Computed values

1. brookite TiO2 (Pbca), interstitial H: r2SCAN with HSE06 band edges (remark: further charges may be stable) number of unpaired electrons per defect of charge +1 0.00, number of unpaired electrons per defect of charge 0 1